Calculated properties

- ordered Al0.375In0.625P [C2/m]: PET-OMat-S (machine-learned potential) (remark: doubtful: the cell and its end members may not have kept one structure) AlP–InP mixing energy (P63/mmc endmembers as reference) 49.71 meV atom⁻¹